Task: estimate the BLYP result for Co5Ag6Au (P3m1, no. 156) (keeping the Co5Ag6Cu lattice).
Answer: near-Fermi-level density of states (DOS, window half-width ≈ 0.4 eV) 0.774 states/eV per atom, spin polarization around the Fermi energy -62.66 % and largest local spin magnetic moment μ_spin 1.761 Bohr magnetons